{"formula": "tetragonal LaBiAl₂O₆", "sg": "P4/mmm", "xc": "SevenNet-0 (machine-learned potential)", "bulk modulus [GPa]": 198}
{"formula": "triclinic Ni₁₂AlAgCu₂", "sg": "P1̄", "xc": "HSE12", "density of states within about 0.4 eV of the Fermi level [states/eV per atom]": 0.191, "spin polarisation near the Fermi level [%]": 7.09, "largest spin moment on one atom [μB]": 0.966}